Relaxed structures from a DFT study of W(CO)6 adsorbed on fluorinated anatase TiO2(101), with 5.2 terminal F and 5.2 bridging F per nm²

They can include metastable forms and reference structures, such as a clean host or a free molecule. Learned potentials proposed many of the starting structures, and made any amorphous part.

A slab (C6F24O90Ti48W), relaxed in r2SCAN+rVV10 with the first 42 atoms held:
169
Lattice="11.3252 0 0 0 10.2475 0 0 0 36" pbc="T T F"
F 3.767 3.546 5.002
F 7.538 3.544 5.002
F 11.314 3.545 5
F 1.879 8.669 5.002
F 5.65 8.667 5.001
F 9.429 8.669 5.001
F 3.764 1.224 6.089
F 7.542 1.224 6.09
F 11.317 1.224 6.089
F 1.877 6.347 6.089
F 5.652 6.347 6.089
F 9.429 6.348 6.089
Ti 3.766 3.128 6.697
Ti 7.542 3.128 6.697
Ti 11.317 3.127 6.695
Ti 1.878 8.25 6.697
Ti 5.652 8.25 6.696
Ti 9.428 8.251 6.696
O 1.878 3.411 6.979
O 5.653 3.412 6.982
O 9.428 3.411 6.98
O 3.765 8.535 6.982
O 7.541 8.535 6.98
O 11.316 8.536 6.98
O 3.765 4.921 7.495
O 7.541 4.921 7.494
O 11.316 4.92 7.494
O 1.878 10.044 7.495
O 5.653 10.044 7.493
O 9.428 10.045 7.494
Ti 3.766 0.142 7.724
Ti 7.541 0.141 7.724
Ti 11.317 0.142 7.724
Ti 1.879 5.265 7.725
Ti 5.654 5.265 7.725
Ti 9.43 5.266 7.725
O 3.767 1.957 8.402
O 7.542 1.957 8.403
O 11.316 1.958 8.403
O 1.879 7.081 8.402
O 5.655 7.081 8.403
O 9.43 7.081 8.403
O 1.877 4.924 9.568
O 5.653 4.925 9.568
O 9.429 4.924 9.568
O 3.766 10.049 9.567
O 7.541 10.049 9.567
O 11.316 10.049 9.568
Ti 3.766 1.677 10.264
Ti 7.542 1.677 10.264
Ti 11.316 1.676 10.264
Ti 1.878 6.799 10.265
Ti 5.654 6.8 10.265
Ti 9.429 6.799 10.266
O 1.878 2.02 10.467
O 5.654 2.02 10.467
O 9.429 2.02 10.468
O 3.766 7.142 10.468
O 7.542 7.142 10.469
O 11.316 7.143 10.469
O 3.765 3.509 11.026
O 7.542 3.509 11.026
O 11.316 3.508 11.028
O 1.878 8.632 11.024
O 5.654 8.633 11.023
O 9.43 8.632 11.025
Ti 1.878 3.855 11.223
Ti 5.654 3.855 11.221
Ti 9.429 3.855 11.223
Ti 3.766 8.978 11.22
Ti 7.542 8.978 11.22
Ti 11.316 8.979 11.222
O 3.765 0.59 11.905
O 7.542 0.59 11.906
O 11.317 0.589 11.908
O 1.877 5.712 11.908
O 5.654 5.713 11.906
O 9.431 5.712 11.908
O 1.878 3.555 13.098
O 5.654 3.555 13.094
O 9.429 3.555 13.098
O 3.765 8.68 13.091
O 7.542 8.68 13.092
O 11.316 8.679 13.098
Ti 3.765 0.288 13.773
Ti 7.542 0.288 13.772
Ti 11.316 0.286 13.775
Ti 1.877 5.409 13.776
Ti 5.654 5.412 13.774
Ti 9.43 5.409 13.777
O 1.878 0.636 13.977
O 5.654 0.636 13.973
O 9.43 0.636 13.977
O 3.765 5.757 13.976
O 7.542 5.757 13.976
O 11.316 5.757 13.981
O 3.765 2.122 14.541
O 7.542 2.122 14.541
O 11.316 2.122 14.542
O 1.876 7.246 14.535
O 5.654 7.245 14.538
O 9.431 7.246 14.535
Ti 5.654 2.46 14.746
Ti 3.764 7.582 14.745
Ti 7.543 7.582 14.745
Ti 1.878 2.461 14.751
Ti 9.43 2.461 14.751
Ti 11.316 7.583 14.752
O 1.874 4.347 15.436
O 5.654 4.348 15.427
O 9.433 4.348 15.437
O 3.764 9.47 15.424
O 7.544 9.47 15.424
O 11.316 9.471 15.435
O 1.873 2.191 16.615
O 5.654 2.193 16.606
O 9.434 2.191 16.615
O 3.752 7.313 16.602
O 7.555 7.313 16.602
O 11.316 7.313 16.618
Ti 1.879 4.035 17.268
Ti 5.654 4.039 17.258
Ti 9.428 4.035 17.268
Ti 3.769 9.156 17.253
Ti 7.538 9.156 17.253
Ti 11.316 9.157 17.265
O 3.764 4.367 17.511
O 7.543 4.367 17.511
O 11.316 4.372 17.529
O 1.881 9.485 17.517
O 5.654 9.505 17.483
O 9.426 9.485 17.518
O 11.316 0.749 18.049
O 3.765 0.757 18.023
O 7.542 0.757 18.023
O 1.88 5.88 18.049
O 5.653 5.88 18.011
O 9.427 5.88 18.05
Ti 1.883 1.033 18.325
Ti 5.654 1.039 18.315
Ti 9.424 1.033 18.325
Ti 3.769 6.16 18.333
Ti 7.539 6.16 18.333
Ti 11.316 6.162 18.339
F 1.88 2.934 18.914
F 5.653 2.941 18.904
F 9.427 2.934 18.914
F 3.833 8.06 18.892
F 7.472 8.06 18.892
F 11.318 8.072 18.917
F 1.909 0.6 20.022
F 5.654 0.608 20.008
F 9.398 0.601 20.022
F 3.798 5.713 20.018
F 7.508 5.713 20.018
F 11.317 5.765 20.043
O 2.154 7.98 21.087
O 9.161 7.978 21.076
C 1.397 8.381 21.845
C 9.914 8.38 21.838
O 11.316 1.731 21.954
C 11.316 0.667 22.37
W 11.314 9.025 23.176
C 11.312 7.165 24.033
O 11.31 6.128 24.513
C 1.454 9.616 24.486
C 9.845 9.615 24.481
O 2.279 9.936 25.208
O 9.018 9.935 25.201

A slab (C6F24O90Ti48W), relaxed in r2SCAN+rVV10 with the first 42 atoms held:
169
Lattice="11.3252 0 0 0 10.2475 0 0 0 36" pbc="T T F"
F 3.767 3.546 5.002
F 7.538 3.544 5.002
F 11.314 3.545 5
F 1.879 8.669 5.002
F 5.65 8.667 5.001
F 9.429 8.669 5.001
F 3.764 1.224 6.089
F 7.542 1.224 6.09
F 11.317 1.224 6.089
F 1.877 6.347 6.089
F 5.652 6.347 6.089
F 9.429 6.348 6.089
Ti 3.766 3.128 6.697
Ti 7.542 3.128 6.697
Ti 11.317 3.127 6.695
Ti 1.878 8.25 6.697
Ti 5.652 8.25 6.696
Ti 9.428 8.251 6.696
O 1.878 3.411 6.979
O 5.653 3.412 6.982
O 9.428 3.411 6.98
O 3.765 8.535 6.982
O 7.541 8.535 6.98
O 11.316 8.536 6.98
O 3.765 4.921 7.495
O 7.541 4.921 7.494
O 11.316 4.92 7.494
O 1.878 10.044 7.495
O 5.653 10.044 7.493
O 9.428 10.045 7.494
Ti 3.766 0.142 7.724
Ti 7.541 0.141 7.724
Ti 11.317 0.142 7.724
Ti 1.879 5.265 7.725
Ti 5.654 5.265 7.725
Ti 9.43 5.266 7.725
O 3.767 1.957 8.402
O 7.542 1.957 8.403
O 11.316 1.958 8.403
O 1.879 7.081 8.402
O 5.655 7.081 8.403
O 9.43 7.081 8.403
O 1.877 4.924 9.568
O 5.653 4.924 9.567
O 9.429 4.924 9.568
O 3.766 10.049 9.567
O 7.541 10.049 9.567
O 11.316 10.049 9.568
Ti 3.766 1.677 10.264
Ti 7.542 1.677 10.264
Ti 11.316 1.676 10.264
Ti 1.878 6.799 10.265
Ti 5.654 6.8 10.265
Ti 9.429 6.799 10.265
O 1.878 2.02 10.467
O 5.654 2.02 10.467
O 9.429 2.02 10.468
O 3.766 7.142 10.468
O 7.542 7.142 10.469
O 11.316 7.142 10.469
O 3.765 3.509 11.026
O 7.542 3.509 11.026
O 11.316 3.508 11.028
O 1.878 8.632 11.024
O 5.654 8.632 11.023
O 9.43 8.632 11.024
Ti 1.878 3.855 11.223
Ti 5.654 3.854 11.221
Ti 9.429 3.855 11.223
Ti 3.766 8.978 11.219
Ti 7.542 8.978 11.22
Ti 11.316 8.979 11.222
O 3.765 0.589 11.905
O 7.542 0.589 11.905
O 11.316 0.588 11.908
O 1.877 5.711 11.908
O 5.654 5.712 11.906
O 9.431 5.711 11.908
O 1.878 3.554 13.098
O 5.654 3.554 13.093
O 9.429 3.554 13.098
O 3.765 8.679 13.091
O 7.542 8.679 13.091
O 11.316 8.679 13.097
Ti 3.765 0.287 13.772
Ti 7.542 0.287 13.772
Ti 11.316 0.286 13.775
Ti 1.877 5.408 13.776
Ti 5.654 5.411 13.774
Ti 9.43 5.408 13.777
O 1.877 0.636 13.977
O 5.654 0.636 13.973
O 9.43 0.636 13.977
O 3.765 5.756 13.976
O 7.542 5.756 13.976
O 11.316 5.756 13.981
O 3.764 2.121 14.541
O 7.542 2.121 14.541
O 11.316 2.121 14.542
O 1.876 7.245 14.534
O 5.654 7.244 14.538
O 9.432 7.245 14.534
Ti 5.654 2.459 14.745
Ti 3.764 7.581 14.744
Ti 7.543 7.581 14.744
Ti 1.877 2.46 14.752
Ti 9.43 2.46 14.752
Ti 11.316 7.582 14.752
O 1.874 4.346 15.436
O 5.654 4.347 15.426
O 9.433 4.346 15.437
O 3.764 9.469 15.423
O 7.543 9.469 15.423
O 11.316 9.47 15.434
O 1.873 2.19 16.616
O 5.653 2.192 16.606
O 9.434 2.19 16.616
O 3.751 7.313 16.601
O 7.556 7.313 16.601
O 11.316 7.312 16.618
Ti 1.879 4.034 17.269
Ti 5.653 4.037 17.258
Ti 9.427 4.034 17.269
Ti 3.768 9.155 17.253
Ti 7.537 9.155 17.252
Ti 11.315 9.156 17.265
O 3.764 4.365 17.511
O 7.543 4.365 17.511
O 11.316 4.371 17.529
O 1.881 9.484 17.517
O 5.653 9.505 17.481
O 9.425 9.483 17.518
O 11.316 0.747 18.05
O 3.765 0.756 18.023
O 7.541 0.757 18.023
O 1.881 5.879 18.05
O 5.653 5.88 18.009
O 9.426 5.879 18.05
Ti 1.883 1.032 18.325
Ti 5.653 1.038 18.314
Ti 9.423 1.032 18.325
Ti 3.769 6.159 18.332
Ti 7.538 6.159 18.332
Ti 11.316 6.161 18.338
F 1.88 2.933 18.914
F 5.653 2.94 18.904
F 9.426 2.933 18.914
F 3.836 8.059 18.892
F 7.469 8.059 18.891
F 11.317 8.071 18.916
F 1.908 0.597 20.021
F 5.654 0.606 20.008
F 9.397 0.598 20.022
F 3.801 5.711 20.017
F 7.506 5.711 20.017
F 11.316 5.766 20.043
O 2.151 7.965 21.074
O 9.157 7.963 21.065
C 1.393 8.362 21.833
C 9.91 8.362 21.828
O 11.315 1.71 21.958
C 11.314 0.645 22.369
W 11.311 8.999 23.167
C 11.307 7.134 24.014
O 11.303 6.094 24.486
C 1.451 9.582 24.481
C 9.842 9.586 24.474
O 2.276 9.898 25.205
O 9.016 9.905 25.195

A slab (C6F24O90Ti48W), relaxed in r2SCAN+rVV10 with the first 42 atoms held:
169
Lattice="11.3252 0 0 0 10.2475 0 0 0 36" pbc="T T F"
F 3.767 3.546 5.002
F 7.538 3.544 5.002
F 11.314 3.545 5
F 1.879 8.669 5.002
F 5.65 8.667 5.001
F 9.429 8.669 5.001
F 3.764 1.224 6.089
F 7.542 1.224 6.09
F 11.317 1.224 6.089
F 1.877 6.347 6.089
F 5.652 6.347 6.089
F 9.429 6.348 6.089
Ti 3.766 3.128 6.697
Ti 7.542 3.128 6.697
Ti 11.317 3.127 6.695
Ti 1.878 8.25 6.697
Ti 5.652 8.25 6.696
Ti 9.428 8.251 6.696
O 1.878 3.411 6.979
O 5.653 3.412 6.982
O 9.428 3.411 6.98
O 3.765 8.535 6.982
O 7.541 8.535 6.98
O 11.316 8.536 6.98
O 3.765 4.921 7.495
O 7.541 4.921 7.494
O 11.316 4.92 7.494
O 1.878 10.044 7.495
O 5.653 10.044 7.493
O 9.428 10.045 7.494
Ti 3.766 0.142 7.724
Ti 7.541 0.141 7.724
Ti 11.317 0.142 7.724
Ti 1.879 5.265 7.725
Ti 5.654 5.265 7.725
Ti 9.43 5.266 7.725
O 3.767 1.957 8.402
O 7.542 1.957 8.403
O 11.316 1.958 8.403
O 1.879 7.081 8.402
O 5.655 7.081 8.403
O 9.43 7.081 8.403
O 1.878 4.925 9.568
O 5.653 4.925 9.567
O 9.429 4.925 9.567
O 3.766 10.048 9.568
O 7.54 10.048 9.567
O 11.316 10.048 9.568
Ti 3.766 1.675 10.265
Ti 7.541 1.676 10.264
Ti 11.317 1.676 10.265
Ti 1.879 6.8 10.265
Ti 5.654 6.8 10.265
Ti 9.429 6.8 10.265
O 1.879 2.019 10.468
O 5.653 2.018 10.468
O 9.429 2.018 10.469
O 3.766 7.144 10.467
O 7.542 7.144 10.467
O 11.317 7.144 10.468
O 3.765 3.508 11.024
O 7.541 3.509 11.023
O 11.317 3.508 11.025
O 1.879 8.632 11.027
O 5.653 8.633 11.027
O 9.43 8.633 11.026
Ti 1.879 3.854 11.223
Ti 5.654 3.854 11.22
Ti 9.429 3.854 11.22
Ti 3.766 8.979 11.222
Ti 7.541 8.979 11.221
Ti 11.317 8.979 11.222
O 3.764 0.588 11.908
O 7.541 0.589 11.906
O 11.319 0.588 11.908
O 1.879 5.712 11.908
O 5.653 5.713 11.906
O 9.43 5.713 11.905
O 1.879 3.556 13.098
O 5.653 3.556 13.091
O 9.43 3.556 13.091
O 3.766 8.678 13.098
O 7.542 8.679 13.094
O 11.317 8.678 13.098
Ti 3.765 0.285 13.776
Ti 7.542 0.288 13.774
Ti 11.318 0.285 13.776
Ti 1.879 5.41 13.775
Ti 5.654 5.411 13.773
Ti 9.43 5.411 13.773
O 1.879 0.633 13.981
O 5.653 0.633 13.976
O 9.43 0.633 13.976
O 3.765 5.76 13.977
O 7.542 5.76 13.973
O 11.318 5.76 13.977
O 3.764 2.122 14.534
O 7.542 2.121 14.538
O 11.319 2.122 14.534
O 1.879 7.245 14.541
O 5.653 7.245 14.541
O 9.431 7.245 14.541
Ti 5.652 2.458 14.745
Ti 9.431 2.457 14.745
Ti 7.542 7.584 14.745
Ti 1.879 2.459 14.751
Ti 3.766 7.584 14.751
Ti 11.317 7.584 14.751
O 1.879 4.347 15.435
O 5.652 4.346 15.423
O 9.431 4.346 15.423
O 3.763 9.471 15.436
O 7.541 9.471 15.427
O 11.321 9.471 15.436
O 1.879 2.189 16.618
O 5.64 2.189 16.601
O 9.443 2.189 16.601
O 3.762 7.314 16.615
O 7.542 7.317 16.606
O 11.322 7.314 16.615
Ti 1.879 4.032 17.264
Ti 5.657 4.032 17.253
Ti 9.427 4.032 17.253
Ti 3.767 9.158 17.268
Ti 7.542 9.162 17.258
Ti 11.316 9.158 17.268
O 3.769 4.361 17.517
O 7.542 4.381 17.482
O 11.314 4.361 17.517
O 1.879 9.495 17.528
O 5.652 9.49 17.511
O 9.431 9.49 17.511
O 7.542 0.757 18.01
O 11.315 0.756 18.049
O 5.654 5.881 18.022
O 9.43 5.881 18.022
O 3.768 0.756 18.05
O 1.879 5.872 18.05
Ti 1.879 1.038 18.34
Ti 5.657 1.036 18.333
Ti 9.427 1.036 18.332
Ti 3.771 6.156 18.324
Ti 7.542 6.162 18.314
Ti 11.313 6.156 18.324
F 1.879 2.947 18.917
F 5.723 2.936 18.892
F 9.361 2.936 18.892
F 3.768 8.057 18.914
F 7.542 8.064 18.904
F 11.316 8.058 18.914
F 1.878 0.64 20.043
F 5.688 0.59 20.018
F 9.396 0.59 20.018
F 3.8 5.723 20.021
F 7.542 5.731 20.008
F 11.285 5.723 20.021
O 4.033 2.85 21.076
O 11.044 2.854 21.084
C 0.474 3.26 21.841
C 3.281 3.258 21.835
O 1.88 6.86 21.938
C 1.88 5.798 22.356
W 1.881 3.911 23.17
C 1.881 2.056 24.038
O 1.881 1.023 24.525
C 0.416 4.51 24.476
C 3.352 4.507 24.47
O 4.18 4.829 25.187
O 10.916 4.834 25.196

A slab (C6F24O90Ti48W), relaxed in r2SCAN+rVV10 with the first 42 atoms held:
169
Lattice="11.3252 0 0 0 10.2475 0 0 0 36" pbc="T T F"
F 3.767 3.546 5.002
F 7.538 3.544 5.002
F 11.314 3.545 5
F 1.879 8.669 5.002
F 5.65 8.667 5.001
F 9.429 8.669 5.001
F 3.764 1.224 6.089
F 7.542 1.224 6.09
F 11.317 1.224 6.089
F 1.877 6.347 6.089
F 5.652 6.347 6.089
F 9.429 6.348 6.089
Ti 3.766 3.128 6.697
Ti 7.542 3.128 6.697
Ti 11.317 3.127 6.695
Ti 1.878 8.25 6.697
Ti 5.652 8.25 6.696
Ti 9.428 8.251 6.696
O 1.878 3.411 6.979
O 5.653 3.412 6.982
O 9.428 3.411 6.98
O 3.765 8.535 6.982
O 7.541 8.535 6.98
O 11.316 8.536 6.98
O 3.765 4.921 7.495
O 7.541 4.921 7.494
O 11.316 4.92 7.494
O 1.878 10.044 7.495
O 5.653 10.044 7.493
O 9.428 10.045 7.494
Ti 3.766 0.142 7.724
Ti 7.541 0.141 7.724
Ti 11.317 0.142 7.724
Ti 1.879 5.265 7.725
Ti 5.654 5.265 7.725
Ti 9.43 5.266 7.725
O 3.767 1.957 8.402
O 7.542 1.957 8.403
O 11.316 1.958 8.403
O 1.879 7.081 8.402
O 5.655 7.081 8.403
O 9.43 7.081 8.403
O 1.878 4.924 9.568
O 5.653 4.925 9.568
O 9.429 4.924 9.568
O 3.766 10.049 9.567
O 7.541 10.049 9.567
O 11.316 10.049 9.568
Ti 3.766 1.677 10.264
Ti 7.542 1.677 10.264
Ti 11.316 1.676 10.264
Ti 1.878 6.799 10.265
Ti 5.654 6.8 10.265
Ti 9.429 6.799 10.266
O 1.878 2.02 10.467
O 5.654 2.02 10.467
O 9.429 2.02 10.468
O 3.766 7.142 10.468
O 7.542 7.142 10.468
O 11.317 7.143 10.469
O 3.766 3.509 11.026
O 7.542 3.509 11.026
O 11.316 3.508 11.028
O 1.878 8.632 11.024
O 5.654 8.633 11.023
O 9.43 8.632 11.025
Ti 1.878 3.855 11.223
Ti 5.654 3.855 11.221
Ti 9.429 3.855 11.223
Ti 3.766 8.979 11.22
Ti 7.542 8.978 11.22
Ti 11.316 8.979 11.222
O 3.765 0.59 11.905
O 7.543 0.59 11.905
O 11.317 0.589 11.908
O 1.877 5.712 11.908
O 5.654 5.713 11.906
O 9.431 5.712 11.908
O 1.878 3.555 13.098
O 5.654 3.555 13.094
O 9.429 3.555 13.098
O 3.765 8.68 13.091
O 7.542 8.68 13.091
O 11.316 8.68 13.098
Ti 3.766 0.288 13.772
Ti 7.542 0.288 13.772
Ti 11.316 0.286 13.775
Ti 1.878 5.409 13.776
Ti 5.654 5.412 13.774
Ti 9.43 5.409 13.776
O 1.878 0.636 13.977
O 5.654 0.637 13.973
O 9.43 0.636 13.977
O 3.765 5.757 13.976
O 7.543 5.757 13.976
O 11.317 5.757 13.981
O 3.765 2.122 14.541
O 7.543 2.122 14.541
O 11.316 2.122 14.541
O 1.876 7.246 14.534
O 5.654 7.245 14.538
O 9.432 7.246 14.535
Ti 5.654 2.46 14.746
Ti 3.765 7.582 14.745
Ti 7.543 7.582 14.745
Ti 1.878 2.461 14.751
Ti 9.43 2.461 14.751
Ti 11.316 7.583 14.752
O 1.875 4.348 15.436
O 5.654 4.348 15.427
O 9.433 4.348 15.436
O 3.764 9.47 15.423
O 7.544 9.47 15.423
O 11.316 9.471 15.435
O 1.873 2.191 16.615
O 5.654 2.194 16.606
O 9.435 2.191 16.615
O 3.752 7.313 16.601
O 7.556 7.313 16.602
O 11.317 7.313 16.618
Ti 1.879 4.035 17.268
Ti 5.654 4.039 17.258
Ti 9.428 4.035 17.268
Ti 3.769 9.156 17.253
Ti 7.538 9.156 17.253
Ti 11.317 9.157 17.265
O 3.764 4.367 17.511
O 7.544 4.367 17.511
O 11.317 4.372 17.528
O 1.881 9.486 17.517
O 5.654 9.505 17.483
O 9.427 9.486 17.517
O 3.766 0.758 18.021
O 7.542 0.758 18.021
O 1.881 5.881 18.05
O 5.654 5.881 18.011
O 9.427 5.881 18.05
O 11.317 0.748 18.052
Ti 1.884 1.034 18.323
Ti 5.654 1.039 18.313
Ti 9.424 1.034 18.323
Ti 3.769 6.161 18.332
Ti 7.539 6.161 18.333
Ti 11.317 6.162 18.34
F 1.881 2.935 18.914
F 5.654 2.942 18.904
F 9.427 2.935 18.914
F 3.834 8.061 18.892
F 7.474 8.061 18.892
F 11.317 8.072 18.917
F 1.916 0.601 20.02
F 5.654 0.609 20.007
F 9.393 0.601 20.02
F 3.799 5.715 20.018
F 7.509 5.715 20.018
F 11.316 5.765 20.043
O 2.148 7.986 21.082
O 9.162 7.986 21.084
C 1.395 8.402 21.836
C 9.915 8.402 21.837
O 11.317 1.761 21.911
C 11.318 0.7 22.335
W 11.319 9.068 23.162
C 11.319 7.222 24.049
O 11.32 6.194 24.547
C 1.463 9.678 24.458
C 9.851 9.677 24.46
O 2.29 10.009 25.172
O 9.024 10.008 25.176
